DFT results

r2SCAN predicts that Ta2NbN3 (P-6m2) (remark: doubtful: it includes the strain energy of another functional's geometry) has a ΔE_f of -1.11 eV per atom.
r2SCAN predicts that NbWAl10 (P312) (remark: doubtful: it includes the strain energy of another functional's geometry) has a ΔE_f of -0.22 eV per atom.
BLYP predicts that Hf4Zr3Mn (Pmm2) (remark: doubtful: it includes the strain energy of another functional's geometry) has a ΔE_f of 0.07 eV per atom.
r2SCAN gives AuAsP2O7 (C2) (remark: doubtful: it includes the strain energy of another functional's geometry) a ΔE_f of -1.62 eV per atom.